Simulation summary

## CdZnIn$_{4}$Se$_{4}$S$_{4}$ (No. 81), (201) slab
r²SCAN+rVV10 results
surface energy: 0.65 J/m2

## Ba$_{2}$La$_{2}$Bi$_{3}$ (No. 198)
r²SCAN+rVV10 results
bulk modulus: 38 GPa

## Sc$_{2}$Ti$_{2}$C$_{3}$ (No. 12)
r²SCAN results
remark: the magnetic order is undecided
net magnetic moment: 0.06 μB/atom

## Ag$_{4}$O$_{2}$N$_{2}$S (No. 33), start: r²SCAN
G₀W₀@r²SCAN results
least direct gap by G0W0 from r2SCAN: 2.20 eV
excess of the least direct gap over the band gap by G0W0 from r2SCAN: 0.00 eV

## V$_{3}$Tc$_{2}$ (No. 139), (110) slab
r²SCAN results
surface energy: 3.19 J/m2

## Cd12As7Te2 (C2/m), (511) surface
r²SCAN results
work function: 5.22 eV

## ZnAl2P2S (Imm2)
r²SCAN results
formation energy: -0.82 eV/atom

## CsYSc$_{3}$Ru$_{3}$Sn (No. 119), (001) slab
r²SCAN results
work function: 1.04 eV

## LiReN2 (P63/mmc)
r²SCAN results
density: 10.04 g/cm³
energy above competing phases: -237 meV/atom
cohesive energy: 5.34 eV/atom

## NdTa$_{26}$C$_{27}$ (No. 225)
r²SCAN results
density: 14.06 g/cm³
energy above competing phases: 38 meV/atom
states at Fermi level: 0.29 per eV per atom

## Be$_{3}$Nb$_{2}$N$_{4}$ (No. 194), (0001) slab
r²SCAN results
ionization energy: 3.37 eV

## Hf$_{2}$Ni$_{3}$Pd$_{3}$ (No. 194), neutral Ni vacancy, Ni-rich
r²SCAN results
formation energy: 1.76 eV